HSE gives CdRhPdZn in F4̄3m (on the lattice of MgRhPdZn) a frequency of the lowest Γ-point optical mode (negative values denote imaginary frequencies) of 175.8 cm-1.
r²SCAN gives Sc₂MoGa₅ in I4mm a formation energy from the elements of -0.44 eV atom⁻¹.
LDA predicts that CuAl2-type In2Cu in I4/mcm (remark: without LO-TO splitting) has an ω_max(Γ) of 177 cm-1.
r²SCAN predicts that Cs₂Cd₂SnTe₄ in C2/m (-3% uniaxial strain along [100]) has a cell length a of 16.89 Å, a b lattice parameter of 4.746 Å, a c-axis length of 9.029 Å, a density ρ of 5.399 g/cm³, an average nearest-neighbor distance ⟨dNN⟩ of 3.106 Å and a shortest Te–X distance (X in the first shell) of 2.767 Å.
LDA predicts that Rb₂HgO₂ in I4/mmm (-3% biaxial strain in the (110) plane) has a calculated lowest direct bandgap of 2.120 eV.
r2SCAN+D3(BJ) predicts that W₃MoS₃Se₅ in P3m1 (+1% biaxial strain in the (0001) plane) (remark: without LO-TO splitting) has an ω_max(Γ) of 418 cm-1.
LDA predicts that Ca2MgO3 in P-3m1 has a static k value of 13.7.
r²SCAN gives Ti₂FeIr₂PdAl₂ in P4̄m2 (+2% biaxial strain in the (001) plane) a cell volume per atom of 14.0 Å³ per atom.
LDA predicts that LiAgAl₂Te₄ in I4̄ has a calculated lowest direct bandgap of 1.833 eV.
GGA-PBEsol predicts that Li₂CrOBr₅ in Cm has a cell volume per atom of 26.1 Å³ per atom.
PET-OMat-S+D3(BJ) (machine-learned potential) gives BaSe3 in Cmcm (remark: without LO-TO splitting) an ω_max(Γ) of 264 cm-1.
PET-MAD-S 1.6 (machine-learned potential) gives Pb₆S₅Se in C2/m a frequency of the lowest Γ-point optical mode (negative values denote imaginary frequencies) of 26.78 cm-1.
rVV10 gives Sn3Se4Te2 in P-3m1 (-0.8% uniaxial strain along [11-20]) a frequency of the lowest Γ-point optical mode (negative values denote imaginary frequencies) of 19.40 cm-1.
AM05 gives Y3Al in Pm-3m a formation energy from the elements of -0.19 eV atom⁻¹.
GGA-PBEsol predicts that ScBiO₃ in Cc (+3% biaxial strain in the (001) plane) (remark: without LO-TO splitting) has an ω_max(Γ) of 633 cm-1.
rVV10 predicts that ordered ZnTe₀.₂₅S₀.₇₅ in Pm has a formation energy from the elements of -0.70 eV atom⁻¹.
LDA gives ReIr₅ in Cmmm a formation energy from the elements of -0.11 eV atom⁻¹.
r²SCAN predicts that BaCaPdCd in R3m (remark: without LO-TO splitting) has an ω_max(Γ) of 195 cm-1.
GGA-PBEsol predicts that Al₄Sn in I4/m has a formation energy from the elements of 0.10 eV atom⁻¹.
GGA-PBEsol predicts that scandium(III) selenide in R3̄ has an electron effective mass m* of 0.95 m₀.
GGA-PBEsol predicts that InSe in Pnnm (remark: doubtful: it relaxed to a cell whose proportions differ from the given one's by over 8%) has a formation energy from the elements of -0.47 eV atom⁻¹. Experimentally, InSe (phase not stated) has a formation enthalpy of -28.2 kcal/mol (298 K, combustion calorimetry).
MS1 predicts that BaLaCuO₄ in I4mm has a formation energy from the elements of -2.31 eV atom⁻¹.
GFN1-xTB (tight binding) predicts that In₂Al₂NP₃ in Amm2 has a cell volume per atom of 21.4 Å³ per atom.
r²SCAN gives anti-ThCr2Si2-type Gd₂BiO₂ (+1% uniaxial strain along [001]) a D(E) averaged from about 0.2 eV below to about 0.2 eV above EF of 0.127 states/eV per atom, an electron spin polarization in an energy window around EF of -3.38 %, a largest local spin magnetic moment μ_spin of 6.914 μB, an E(ε) − E(0) of 0.617 meV atom⁻¹ and a uniaxial stress σ (positive in tension) of 0.977 GPa.